Relaxed structures from a DFT study of a Ga dangling bond (backed by three N) near the interface of HfO2 on GaN(0001)

They can include metastable forms and reference structures, such as a clean host or a free molecule. Learned potentials proposed many of the starting structures, and made any amorphous part.

A reaction's end (FGa75H4Hf36N75O73, net moment 1 μB), relaxed in r2SCAN:
264
Lattice="11.4785 0 0 -0.4415 11.47 0 0.3635 -0.1144 23.3649" pbc="T T T"
N 8.924 2.62 0.037
N 6.725 0.438 0.072
N 0.573 1.624 0.136
N 5.782 3.419 0.058
N 2.567 4.011 0.125
N 10.951 4.752 0.132
N 4.887 6.411 0.114
N 10.263 7.893 0.08
N 0.993 10.283 0.106
N 1.851 7.066 0.161
N 7.009 8.656 0.201
N 4.17 9.37 0.205
N 3.658 1.012 0.307
N 8.007 5.665 0.255
N 9.332 10.951 0.302
Ga 4.37 4.599 0.719
Ga 0.561 8.458 0.7
Ga 8.828 9.099 0.699
Ga 2.799 10.622 0.74
Ga 8.486 0.867 0.776
Ga 5.391 1.655 0.832
Ga 10.707 2.936 0.769
Ga 7.553 3.813 0.764
Ga 1.247 5.298 0.786
Ga 9.828 6.136 0.819
Ga 5.847 10.101 0.835
Ga 2.241 2.234 0.878
Ga 6.633 6.881 0.94
Ga 3.561 7.636 0.902
Ga -0.338 11.419 0.962
N 8.468 0.775 2.741
N 7.574 3.828 2.739
N 4.443 4.588 2.713
N 0.513 8.409 2.702
N 8.885 9.15 2.707
N 2.734 10.685 2.736
N 5.375 1.555 2.771
N 2.267 2.267 2.812
N 10.673 3.013 2.756
N 1.351 5.332 2.751
N 9.773 6.117 2.772
N 6.664 6.869 2.842
N 3.581 7.635 2.823
N 5.828 9.988 2.789
N -0.377 11.434 2.86
Ga 6.708 0.289 3.413
Ga 3.609 0.993 3.394
Ga 0.5 1.764 3.445
Ga 8.902 2.549 3.396
Ga 5.795 3.344 3.381
Ga 2.692 4.071 3.389
Ga 11.08 4.809 3.393
Ga 8.017 5.598 3.421
Ga 4.889 6.344 3.426
Ga 1.795 7.116 3.392
Ga 10.224 7.91 3.373
Ga 7.135 8.678 3.402
Ga 4.058 9.435 3.396
Ga 0.983 10.158 3.405
Ga 9.31 10.924 3.397
N 3.602 0.991 5.348
N 5.801 3.309 5.338
N 2.703 4.061 5.349
N 10.214 7.887 5.345
N 6.699 0.243 5.359
N 0.496 1.762 5.388
N 8.896 2.53 5.362
N 11.091 4.814 5.359
N 8.007 5.591 5.373
N 4.911 6.349 5.369
N 1.814 7.108 5.356
N 7.133 8.647 5.364
N 4.047 9.406 5.352
N 0.954 10.163 5.361
N 9.325 10.925 5.356
Ga 8.461 0.739 5.999
Ga 5.37 1.514 5.969
Ga 2.274 2.268 5.978
Ga 10.657 3.041 6.021
Ga 7.566 3.802 5.993
Ga 4.469 4.569 5.987
Ga 1.376 5.325 6.003
Ga 9.779 6.099 5.989
Ga 6.674 6.867 6.005
Ga 3.585 7.625 5.99
Ga 0.497 8.383 5.997
Ga 8.892 9.149 6.017
Ga 5.807 9.922 5.988
Ga 2.721 10.673 5.986
Ga 11.095 11.437 5.985
N 11.534 -0.029 7.943
N 5.38 1.487 7.913
N 2.276 2.252 7.926
N 7.568 3.787 7.948
N 4.475 4.558 7.929
N 9.772 6.082 7.948
N 3.589 7.609 7.948
N 5.802 9.902 7.939
N 2.714 10.656 7.932
N 8.465 0.713 7.955
N 10.665 3.034 7.992
N 1.381 5.312 7.971
N 6.666 6.859 7.971
N 0.489 8.374 7.953
N 8.893 9.143 7.989
Ga 3.614 0.975 8.532
Ga 6.691 0.204 8.576
Ga 0.525 1.739 8.591
Ga 8.885 2.496 8.572
Ga 5.783 3.273 8.553
Ga 2.727 4.026 8.571
Ga 11.09 4.833 8.629
Ga 8.002 5.583 8.576
Ga 4.894 6.327 8.613
Ga 1.826 7.109 8.585
Ga 10.212 7.847 8.608
Ga 7.112 8.645 8.617
Ga 4.043 9.39 8.588
Ga 0.939 10.168 8.561
Ga 9.353 10.93 8.626
N 6.703 0.177 10.52
N 3.639 0.953 10.455
N 8.881 2.467 10.538
N 5.772 3.257 10.485
N 2.752 3.985 10.512
N 7.98 5.57 10.523
N 1.809 7.107 10.54
N 4.041 9.382 10.538
N 0.926 10.174 10.5
N 0.541 1.737 10.565
N 11.086 4.839 10.629
N 4.87 6.311 10.584
N 10.208 7.82 10.574
N 7.113 8.653 10.594
N 9.37 10.922 10.62
Ga 7.527 3.766 11.028
Ga 5.394 1.471 11.124
Ga 2.356 2.204 11.124
Ga 10.66 3.017 11.063
Ga 1.452 5.27 11.126
Ga 6.658 6.854 11.139
Ga 0.487 8.41 11.108
Ga 8.904 9.115 11.132
Ga 2.709 10.664 11.09
Ga 8.426 0.67 11.186
Ga 3.565 7.625 11.198
Ga 11.586 -0.041 11.279
Ga 4.478 4.504 11.258
Ga 9.692 6.075 11.323
Ga 5.763 9.927 11.286
O 5.424 1.266 12.929
O 10.573 2.825 12.924
O 7.489 3.667 12.879
O 2.016 5.331 12.867
O 2.584 10.822 12.907
O 2.499 2.011 12.998
O 6.456 6.855 12.98
O 0.661 8.566 12.979
F 9.214 9.032 12.952
O 0.374 0.068 13.146
O 8.288 0.687 13.094
O 4.766 4.257 13.097
O 9.223 6.132 13.112
O 3.435 7.832 13.081
O 5.642 9.885 13.131
H 8.3 9.92 13.576
Hf 8.796 2.484 13.91
Hf 1.606 6.98 13.859
Hf 0.686 2.006 13.976
Hf 3.963 0.791 14.056
Hf 6.601 5.119 14.107
Hf 5.192 8.066 14.185
Hf 1.156 10.118 14.313
O 11.467 5.956 14.703
O 4.89 6.139 14.745
Hf 7.025 11.071 14.727
Hf 3.717 4.393 14.842
O 1.618 3.559 14.889
Hf 9.49 6.113 15.047
O 6.838 8.957 15.048
O 8.72 4.152 15.054
O 10.346 1.918 15.336
O 2.836 10.683 15.329
O 2.499 5.997 15.432
O 5.57 0.342 15.519
O 1.337 0.935 15.531
O 3.905 2.317 15.54
O 1.443 8.282 15.502
O 7.737 1.72 15.575
O 5.741 4.048 15.702
O 7.473 6.281 15.661
O 11.219 10.061 15.738
O 8.621 10.725 15.949
O 4.224 8.486 16.065
Hf 0.799 4.843 16.257
O 9.701 7.807 16.338
Hf 11.045 0.281 16.66
Hf 5.94 2.17 16.721
Hf 7.895 8.865 16.702
O 10.154 4.993 16.836
Hf 4.188 10.433 16.84
Hf 9.297 3.04 16.9
Hf 2.96 7.207 17.022
Hf 2.422 2.131 17.113
O 2.677 4.254 17.07
O 6.274 10.199 17.129
Hf 0.012 8.581 17.166
O 0.294 3.19 17.287
O 4.615 5.923 17.334
Hf 6.624 5.547 17.443
O 7.445 3.499 17.507
O 0.723 6.5 17.494
O 3.576 0.495 17.796
O 2.029 8.909 17.911
O 1.021 0.931 18.016
O 9.886 1.438 18.021
O 6.835 7.565 17.966
O 10.669 10.218 18.149
O 4.389 2.768 18.198
O 6.167 0.928 18.363
O 8.434 5.902 18.675
O 8.234 9.561 18.692
Hf 3.779 4.693 18.799
Hf 10.39 5.776 18.751
O 4.456 9.862 18.838
O 2.996 6.673 19.089
O 10.58 7.754 19.109
Hf 6.428 10.565 19.145
Hf 11.56 2.303 19.207
O 2.023 3.21 19.334
O 5.816 4.846 19.258
O 10.175 3.847 19.426
Hf 4.385 1.072 19.666
Hf 2.876 8.972 19.74
Hf 7.908 7.615 19.763
Hf 9.713 10.502 19.907
O 8.407 0.189 20.396
O 11.361 0.635 20.408
O 6.481 8.954 20.476
O 2.467 10.758 20.453
O 5.584 2.483 20.737
O 5.786 0.037 20.766
O 1.422 7.989 20.898
O 3.846 4.721 20.963
O 1.223 5.282 21.042
O 9.97 5.987 20.956
O 9.097 8.769 20.989
O 4.055 7.958 21.08
O 2.869 1.597 21.164
O 7.974 3.478 21.194
Hf 6.143 4.395 21.164
O 6.886 6.462 21.172
O 11.232 9.886 21.186
O 11.601 2.919 21.262
Hf 10.906 7.855 21.283
Hf 7.164 1.336 21.487
Hf 2.076 3.453 21.459
Hf 2.675 6.49 21.461
Hf 1.45 -0.012 21.608
Hf 9.988 4.031 21.575
Hf 5.786 8.048 22.076
H 8.254 5.789 22.63
H 3.993 1.001 22.656
H 9.783 10.856 22.653

A reaction's end (FGa75H4Hf36N75O73, net moment 1 μB), relaxed in HSE06:
264
Lattice="11.4785 0 0 -0.4415 11.47 0 0.3635 -0.1144 23.3649" pbc="T T T"
N 6.719 0.418 0.094
N 8.941 2.595 0.081
N 5.777 3.37 0.084
N 2.566 3.976 0.117
N 4.889 6.383 0.127
N 10.252 7.869 0.105
N 0.994 10.25 0.125
N 0.567 1.586 0.184
N 10.972 4.722 0.157
N 1.839 7.024 0.163
N 7.003 8.634 0.219
N 4.166 9.342 0.228
N 8.008 5.634 0.274
N 9.329 10.921 0.34
N 3.662 0.975 0.363
Ga 4.37 4.564 0.722
Ga 0.553 8.427 0.709
Ga 8.824 9.071 0.731
Ga 8.484 0.84 0.791
Ga 10.725 2.907 0.81
Ga 7.546 3.782 0.779
Ga 1.258 5.257 0.804
Ga 9.834 6.109 0.829
Ga 2.794 10.593 0.771
Ga 5.387 1.62 0.874
Ga 2.243 2.199 0.894
Ga 6.632 6.855 0.949
Ga 3.555 7.603 0.906
Ga 5.843 10.078 0.853
Ga -0.336 11.382 0.991
N 4.442 4.566 2.721
N 0.512 8.384 2.715
N 8.882 9.127 2.732
N 8.467 0.754 2.757
N 5.375 1.532 2.805
N 2.266 2.249 2.831
N 10.675 2.993 2.785
N 7.573 3.806 2.754
N 1.355 5.308 2.767
N 9.775 6.093 2.784
N 3.577 7.613 2.828
N 5.825 9.968 2.804
N 2.729 10.659 2.763
N 6.663 6.847 2.853
N -0.376 11.408 2.888
Ga 6.71 0.267 3.428
Ga 3.606 0.971 3.407
Ga 8.901 2.527 3.406
Ga 5.794 3.326 3.392
Ga 2.694 4.05 3.401
Ga 11.082 4.79 3.408
Ga 8.018 5.577 3.426
Ga 4.886 6.324 3.428
Ga 1.794 7.095 3.4
Ga 10.224 7.885 3.384
Ga 7.13 8.657 3.412
Ga 4.055 9.411 3.406
Ga 0.981 10.131 3.425
Ga 9.308 10.904 3.412
Ga 0.502 1.741 3.46
N 5.802 3.297 5.348
N 6.7 0.229 5.37
N 3.599 0.977 5.359
N 0.496 1.748 5.401
N 8.898 2.514 5.371
N 2.704 4.051 5.362
N 11.091 4.801 5.373
N 8.01 5.577 5.377
N 4.907 6.339 5.374
N 1.812 7.097 5.365
N 10.215 7.871 5.357
N 7.129 8.636 5.37
N 4.044 9.392 5.363
N 0.952 10.146 5.38
N 9.323 10.913 5.369
Ga 8.46 0.726 6.008
Ga 5.369 1.499 5.967
Ga 2.274 2.256 5.981
Ga 10.657 3.027 6.029
Ga 7.571 3.789 5.99
Ga 4.472 4.558 5.988
Ga 1.375 5.317 6.004
Ga 9.778 6.087 6.001
Ga 6.675 6.854 5.996
Ga 3.58 7.615 5.996
Ga 0.495 8.368 6.012
Ga 8.891 9.135 6.017
Ga 5.804 9.911 5.993
Ga 2.72 10.663 5.994
Ga 11.094 11.424 5.991
N 11.533 -0.033 7.946
N 5.379 1.477 7.907
N 2.276 2.253 7.927
N 7.579 3.777 7.942
N 4.484 4.554 7.931
N 5.794 9.901 7.942
N 2.712 10.661 7.941
N 8.461 0.707 7.963
N 10.666 3.027 8.002
N 1.378 5.316 7.972
N 9.772 6.075 7.964
N 6.669 6.853 7.955
N 3.577 7.611 7.959
N 0.488 8.366 7.972
N 8.891 9.136 7.984
Ga 3.615 0.983 8.536
Ga 5.799 3.256 8.53
Ga 2.724 4.031 8.546
Ga 6.686 0.202 8.583
Ga 0.529 1.733 8.591
Ga 8.888 2.487 8.579
Ga 11.095 4.825 8.633
Ga 7.995 5.573 8.568
Ga 4.9 6.337 8.589
Ga 1.819 7.101 8.604
Ga 10.202 7.848 8.619
Ga 7.109 8.64 8.599
Ga 4.037 9.395 8.592
Ga 0.937 10.167 8.559
Ga 9.35 10.919 8.62
N 6.695 0.186 10.529
N 3.636 0.987 10.459
N 8.888 2.461 10.549
N 5.803 3.232 10.453
N 2.76 4.018 10.482
N 7.964 5.561 10.512
N 4.021 9.402 10.546
N 0.927 10.18 10.493
N 0.559 1.742 10.565
N 11.108 4.829 10.64
N 4.874 6.336 10.555
N 1.8 7.098 10.587
N 10.198 7.825 10.588
N 7.084 8.653 10.556
N 9.371 10.923 10.602
Ga 7.538 3.759 11.043
Ga 2.364 2.247 11.121
Ga 10.668 3.005 11.069
Ga 4.522 4.509 11.12
Ga 1.469 5.261 11.141
Ga 6.66 6.865 11.134
Ga 0.474 8.429 11.111
Ga 2.697 10.701 11.09
Ga 8.429 0.656 11.182
Ga 5.386 1.473 11.162
Ga 3.568 7.639 11.187
Ga 8.863 9.127 11.194
Ga 11.581 -0.038 11.26
Ga 9.688 6.059 11.29
Ga 5.758 9.929 11.265
O 10.587 2.78 12.918
O 7.48 3.618 12.904
O 4.819 4.232 12.943
O 2.076 5.271 12.946
O 2.488 11.014 12.871
O 5.354 1.247 12.962
O 2.495 2.365 13.01
O 9.2 6.008 13.05
O 6.437 6.894 12.979
O 0.652 8.631 12.976
O 0.314 0.078 13.129
O 8.314 0.59 13.104
O 3.414 7.857 13.07
O 5.659 9.903 13.118
H 9.109 8.636 13.223
Hf 8.809 2.473 13.906
Hf 1.563 7.062 13.884
Hf 0.696 1.94 13.981
Hf 6.502 5.092 14.08
F 9.421 8.416 14.132
Hf 3.9 0.825 14.169
Hf 5.16 8.031 14.187
Hf 3.386 4.366 14.35
Hf 1.21 10.201 14.351
O 4.747 6.031 14.61
O 11.439 6.03 14.665
Hf 6.86 11.104 14.653
O 8.9 4.118 15.044
Hf 9.438 6.256 14.986
O 6.793 9.037 15.006
O 1.858 0.816 15.157
O 1.484 3.429 15.177
O 3.061 10.471 15.181
O 10.449 1.867 15.37
O 2.435 5.932 15.409
O 7.723 1.702 15.502
O 3.972 2.538 15.451
O 1.446 8.3 15.468
O 5.545 0.391 15.563
O 7.445 6.34 15.572
O 6.024 4.102 15.768
O 11.313 10.171 15.822
O 8.53 10.75 15.897
O 4.285 8.385 16.102
Hf 0.702 4.965 16.298
O 9.686 7.908 16.479
Hf 10.709 0.199 16.688
Hf 6.013 2.237 16.703
Hf 7.831 8.869 16.69
O 10.001 5.275 16.8
Hf 9.374 3.178 16.888
Hf 4.173 10.379 16.87
Hf 2.53 2.228 17.041
Hf 2.977 7.131 17.009
Hf 0 8.601 17.215
O 6.219 10.183 17.16
O 2.443 4.353 17.331
O 4.647 5.866 17.311
Hf 6.67 5.485 17.404
O 0.77 6.605 17.472
O 0.841 1.244 17.553
O 7.541 3.477 17.571
O 11.379 3.657 17.624
O 3.548 0.53 17.724
O 6.86 7.525 17.916
O 2.111 8.918 17.862
O 9.804 1.479 18.035
O 4.421 2.832 18.108
O 10.63 10.237 18.212
O 6.133 0.949 18.365
O 8.193 9.584 18.686
Hf 3.822 4.734 18.798
Hf 10.397 5.654 18.83
O 8.439 5.861 18.781
O 4.424 9.89 18.879
O 3.062 6.716 19.078
O 10.616 7.658 19.15
Hf 11.518 2.291 19.194
O 5.869 4.862 19.242
Hf 6.383 10.593 19.177
O 2.107 2.809 19.335
Hf 4.351 1.142 19.624
O 10.073 3.764 19.636
Hf 7.861 7.602 19.732
Hf 2.869 8.925 19.731
Hf 9.651 10.493 19.965
O 11.419 0.578 20.309
O 8.371 0.186 20.446
O 2.344 10.704 20.384
O 6.434 8.945 20.468
O 5.557 2.514 20.699
O 5.731 0.08 20.758
O 1.343 5.155 20.831
O 1.395 7.929 20.901
O 3.9 4.705 20.952
O 9.058 8.72 20.96
Hf 6.147 4.414 21.149
O 10.05 5.922 21.057
O 4.023 7.919 21.125
O 6.873 6.47 21.185
O 2.95 1.495 21.31
O 11.657 2.864 21.29
O 7.933 3.436 21.278
Hf 10.87 7.832 21.286
O 11.145 9.882 21.274
Hf 2.125 3.357 21.43
Hf 7.107 1.36 21.514
Hf 2.655 6.447 21.462
Hf 1.442 -0.049 21.619
Hf 9.991 3.957 21.666
Hf 5.776 8.036 22.088
H 3.977 0.965 22.711
H 8.267 5.76 22.651
H 9.807 10.801 22.697

A reaction's end (FGa75H4Hf36N75O73, net moment 1 μB), relaxed in HSE06:
264
Lattice="11.4785 0 0 -0.4415 11.47 0 0.3635 -0.1144 23.3649" pbc="T T T"
N 6.72 0.432 0.09
N 8.952 2.609 0.087
N 5.778 3.386 0.078
N 2.568 3.983 0.116
N 4.887 6.394 0.132
N 1.832 7.029 0.149
N 10.248 7.881 0.111
N 0.994 10.26 0.117
N 0.574 1.599 0.194
N 10.978 4.726 0.154
N 6.995 8.644 0.215
N 4.161 9.352 0.22
N 8.007 5.646 0.279
N 9.329 10.935 0.334
N 3.668 0.987 0.366
Ga 4.372 4.577 0.723
Ga 0.554 8.437 0.707
Ga 8.815 9.087 0.729
Ga 8.485 0.853 0.79
Ga 10.736 2.917 0.827
Ga 7.548 3.798 0.78
Ga 1.26 5.266 0.805
Ga 9.834 6.114 0.826
Ga 5.838 10.088 0.845
Ga 2.795 10.607 0.767
Ga 5.391 1.636 0.874
Ga 2.248 2.208 0.902
Ga 3.547 7.614 0.899
Ga 6.632 6.869 0.951
Ga -0.336 11.395 0.988
N 4.446 4.587 2.719
N 0.515 8.406 2.708
N 8.882 9.149 2.728
N 8.47 0.776 2.755
N 5.381 1.556 2.804
N 2.272 2.27 2.833
N 10.679 3.014 2.793
N 7.576 3.829 2.753
N 1.359 5.328 2.764
N 9.779 6.113 2.78
N 3.579 7.633 2.822
N 5.827 9.99 2.798
N 2.732 10.682 2.758
N 6.667 6.869 2.852
N -0.373 11.427 2.884
Ga 6.713 0.288 3.426
Ga 3.612 0.993 3.409
Ga 8.902 2.55 3.408
Ga 5.799 3.35 3.396
Ga 2.7 4.072 3.402
Ga 11.086 4.814 3.41
Ga 8.023 5.601 3.427
Ga 4.89 6.345 3.428
Ga 1.797 7.117 3.397
Ga 10.226 7.908 3.378
Ga 7.131 8.679 3.411
Ga 4.058 9.433 3.401
Ga 0.984 10.153 3.421
Ga 9.311 10.927 3.41
Ga 0.508 1.76 3.46
N 10.219 7.905 5.348
N 6.705 0.259 5.368
N 3.608 1.009 5.359
N 0.506 1.777 5.397
N 8.899 2.548 5.37
N 5.81 3.331 5.352
N 2.712 4.081 5.357
N 11.094 4.834 5.371
N 8.018 5.61 5.378
N 4.916 6.367 5.373
N 1.818 7.129 5.357
N 7.134 8.664 5.369
N 4.05 9.425 5.356
N 0.96 10.177 5.373
N 9.329 10.946 5.365
Ga 11.544 -0.016 5.989
Ga 8.466 0.76 6.004
Ga 5.376 1.534 5.969
Ga 2.281 2.29 5.982
Ga 10.664 3.055 6.019
Ga 7.578 3.827 5.998
Ga 4.476 4.588 5.995
Ga 1.382 5.348 5.997
Ga 9.785 6.125 6.003
Ga 6.683 6.883 6.004
Ga 3.589 7.646 5.986
Ga 0.499 8.4 6.004
Ga 8.896 9.169 6.012
Ga 5.81 9.941 5.989
Ga 2.726 10.694 5.992
N 11.547 0.003 7.941
N 5.389 1.524 7.91
N 2.285 2.298 7.927
N 4.486 4.591 7.939
N 3.595 7.649 7.942
N 5.804 9.937 7.938
N 2.721 10.702 7.937
N 8.469 0.753 7.957
N 10.674 3.057 7.984
N 7.59 3.831 7.953
N 1.384 5.355 7.955
N 9.786 6.131 7.968
N 6.684 6.886 7.971
N 0.493 8.407 7.958
N 8.894 9.184 7.976
Ga 3.621 1.027 8.533
Ga 5.811 3.304 8.54
Ga 6.694 0.241 8.57
Ga 0.54 1.771 8.586
Ga 8.897 2.534 8.572
Ga 2.72 4.08 8.563
Ga 11.102 4.856 8.608
Ga 8.024 5.622 8.596
Ga 4.905 6.372 8.587
Ga 1.831 7.142 8.581
Ga 10.211 7.912 8.622
Ga 7.119 8.681 8.6
Ga 4.044 9.432 8.581
Ga 0.948 10.199 8.563
Ga 9.361 10.966 8.611
N 6.705 0.225 10.513
N 3.644 1.04 10.456
N 8.894 2.515 10.539
N 5.824 3.295 10.47
N 2.733 4.09 10.499
N 1.829 7.158 10.534
N 4.035 9.448 10.534
N 0.941 10.206 10.492
N 0.574 1.775 10.559
N 11.093 4.849 10.599
N 8.03 5.633 10.563
N 4.883 6.372 10.561
N 10.186 7.946 10.601
N 7.102 8.693 10.561
N 9.383 10.986 10.587
Ga 8.439 0.72 11.146
Ga 5.4 1.519 11.145
Ga 2.372 2.309 11.123
Ga 10.681 3.034 11.056
Ga 7.566 3.822 11.059
Ga 4.503 4.548 11.134
Ga 6.654 6.902 11.11
Ga 2.705 10.745 11.077
Ga 11.603 -0.008 11.247
Ga 1.413 5.364 11.194
Ga 3.568 7.686 11.172
Ga 0.496 8.443 11.15
Ga 8.858 9.225 11.179
Ga 5.766 9.966 11.236
Ga 9.807 6.17 11.283
O 5.396 1.276 12.941
O 10.633 2.815 12.913
O 7.583 3.74 12.934
O 2.535 11.031 12.866
O 2.533 2.389 13.019
O 4.832 4.216 12.958
O 2.171 5.235 12.957
O 6.514 6.894 12.991
H 8.247 6.894 13.04
O 0.681 8.719 12.997
F 8.607 9.476 12.978
O 0.361 0.09 13.113
O 8.3 0.694 13.057
O 9.142 6.489 13.118
O 3.387 7.859 13.055
O 5.671 9.902 13.097
Hf 1.458 7.001 13.812
Hf 8.87 2.49 13.92
Hf 0.726 1.915 13.972
Hf 6.418 5.063 14.104
Hf 3.965 0.814 14.157
Hf 5.099 8.022 14.188
Hf 3.344 4.34 14.347
Hf 1.266 10.191 14.349
Hf 6.937 10.984 14.48
O 4.712 6.056 14.597
O 11.38 5.941 14.688
O 6.751 8.98 15.027
O 9.066 4.126 15.058
O 1.919 0.808 15.151
O 1.517 3.395 15.2
Hf 9.445 6.202 15.193
O 3.139 10.452 15.162
O 10.495 1.804 15.331
O 2.384 5.902 15.404
O 5.683 0.35 15.504
O 4.021 2.488 15.466
O 1.414 8.258 15.46
O 7.842 1.816 15.585
O 7.435 6.271 15.565
O 6.016 4.084 15.784
O -0.145 10.168 15.796
O 8.521 10.719 15.847
O 4.27 8.373 16.112
Hf 0.693 4.918 16.33
O 9.672 7.94 16.294
Hf 10.715 0.175 16.663
Hf 6.035 2.202 16.688
Hf 7.81 8.898 16.698
Hf 9.32 3.104 16.91
O 9.934 5.265 16.939
Hf 4.237 10.394 16.856
Hf 2.535 2.189 17.014
Hf 2.951 7.117 16.975
Hf 0.022 8.6 17.173
O 6.234 10.132 17.217
O 4.632 5.845 17.298
O 2.421 4.331 17.354
Hf 6.654 5.461 17.441
O 0.853 1.186 17.542
O 0.703 6.576 17.494
O 7.514 3.475 17.617
O 11.36 3.559 17.561
O 3.573 0.512 17.688
O 6.915 7.487 17.904
O 2.036 8.881 17.864
O 9.797 1.422 18.032
O 4.432 2.827 18.105
O 10.618 10.2 18.182
O 6.114 0.91 18.34
O 8.192 9.574 18.703
Hf 3.805 4.729 18.801
Hf 10.378 5.641 18.91
O 8.407 5.805 18.887
O 4.401 9.859 18.862
O 3.054 6.715 19.056
Hf 11.542 2.259 19.177
O 10.456 7.659 19.154
Hf 6.37 10.569 19.213
O 2.137 2.729 19.324
O 5.842 4.876 19.258
Hf 4.344 1.173 19.6
O 10.097 3.722 19.645
Hf 7.893 7.596 19.737
Hf 2.849 8.907 19.712
Hf 9.65 10.48 19.952
O 11.411 0.563 20.294
O 8.361 0.174 20.448
O 2.317 10.68 20.371
O 6.416 8.912 20.454
O 5.563 2.519 20.683
O 5.714 0.085 20.75
O 1.367 5.105 20.753
O 1.349 7.885 20.863
O 3.901 4.699 20.961
O 9.032 8.744 21.01
O 10.084 5.895 21.099
O 3.994 7.906 21.129
Hf 6.158 4.418 21.159
O 6.88 6.465 21.203
O 2.963 1.474 21.319
O 11.681 2.836 21.292
O 7.938 3.422 21.279
Hf 10.837 7.843 21.311
O 11.149 9.876 21.261
Hf 2.143 3.334 21.439
Hf 2.63 6.432 21.442
Hf 7.1 1.357 21.507
Hf 1.442 -0.057 21.612
Hf 10.009 3.916 21.681
Hf 5.763 8.023 22.087
H 3.978 0.977 22.714
H 8.27 5.763 22.653
H 9.799 10.815 22.69
